crystal & system & method & remark & result \\
\hline
c-elemental silicon & substitutional nitrogen dopant, most favourable atomic arrangement for each defect charge & DD-r²SCAN & - & acceptor ionization energy (0/−) 0.90 eV; rate of change with pressure of ET − EV for the (0/-1) level -17 meV/GPa; pressure coefficient of the energy separation from the (0/-1) level up to the CBM 0 meV/GPa \\
3C-carborundum & boron interstitial defect & HSE06 & a lower state may be missing; a charge may not be stable; this method missed its lab check & (3+/2+) triple donor level above the valence band 1.40 eV; (3+/2+) triple donor level below the conduction band 0.83 eV; (2+/+) double donor level above the valence band 1.59 eV; (2+/+) double donor level below the conduction band 0.63 eV \\
monoclinic hafnium dioxide & hafnium-site copper & HSE06 & less sure for a partly filled d or f shell; the host's gap may be too narrow; this method missed its lab check & (+/−) transition level above the valence band 0.94 eV; (+/−) transition level below the conduction band 4.74 eV; (−/2−) double acceptor level above the valence band 1.49 eV; (−/2−) double acceptor level below the conduction band 4.19 eV; (2−/3−) triple acceptor level above the valence band 4.39 eV; (2−/3−) triple acceptor level below the conduction band 1.30 eV \\
Zn substituting for W in free-standing monolayer 2H-WSe2 & - & r²SCAN+rVV10+SOC & such values missed their lab check & (+/0) donor level above the valence band -0.19 eV; donor ionization energy (+/0) 1.60 eV; charge-state transition energy E(+1/0) on the absolute vacuum scale -5.28 eV; acceptor ionization energy (0/−) 0.62 eV; (0/−) acceptor level below the conduction band 0.79 eV; charge-state transition energy E(0/-1) on the absolute vacuum scale -4.47 eV \\